Computed values

- Cr2 Mo1 Sn6 [C222]: GGA-PBE E_f 0.32 eV per atom
- ordered AgGa1.75Al0.25 [Amm2]: rSCAN (remark: doubtful: it includes the strain energy of another functional's geometry) E_f 0.05 eV per atom